First-principles data

crystal & symmetry & system & functional & total magnetic moment per atom [μB per atom] \\
\hline
MnCu₄In(101̄0) slab & P6₃mc, #186 & thickness t = 12.7 Å & GGA-PBEsol & 0.66 \\
RuRh3 & - & (100) film, about 8 Å thick, with Fe for the outermost Ru & GGA-PBEsol & 0.46 \\
MnInSn & P4/mbm, #127 & - & BEEF-vdW & 0.75 \\
FeCo₆Ni₂ & C2/m, #12 & - & optB88-vdW & 1.49 \\
Co₂NiAl₃ & Cmmm, #65 & - & HSE & 0.28 \\
Cs₂RbCrF₆ & Fm3̄m, #225 & - & r2SCAN+rVV10 & 0.30 \\
Zr₃Fe₂Au & - & thin (101)-oriented layer, about 9 Å thick, orientation given in the ordered crystal's axes, with cobalt in place of the outermost iron & GGA-PBEsol & 0.16 \\
Nb₂CrMn(110) slab & Fm3̄m, #225 & thickness t = 8.6 Å & MGGAC & 0.60 \\